Computed values

## orthorhombic Ca3 Cu1 Mg1 Se5 (Imm2)
HSE06 results
remark: doubtful: it includes the strain energy of another functional's geometry
energy relative to the composition-weighted average of Mg4CuSe5 and Ca4CuSe5 in their Immm forms: 30.29 meV per atom